In2Al2AsSb3 (No. 25), biaxial ε_∥ = -0.8%, (100) plane
functional: PET-OMAD-S (machine-learned potential)
E_strained − E_unstrained: 1.193 meV per atom
average of the two in-plane principal stresses (tension taken as positive): -0.791 GPa

MoSeTe (P-6m2), +2.25% biaxial strain in the (0001) plane
functional: rev-vdW-DF2
E_strained − E_unstrained: 12.04 meV per atom
average of the two in-plane principal stresses (tension taken as positive): 3.681 GPa

GeSi2O6 (No. 21), uniaxially strained by +1% along [001]
functional: DFT-PBE
E_strained − E_unstrained: 0.353 meV per atom
longitudinal stress in uniaxial tension (+) or compression (−): 0.790 GPa

Ti2ZrNbGe2Si6 (No. 21), biaxial ε_∥ = +0.8%, (010) plane
functional: PET-OMat-S (machine-learned potential)
E_strained − E_unstrained: 1.699 meV per atom
average of the two in-plane principal stresses (tension taken as positive): 2.136 GPa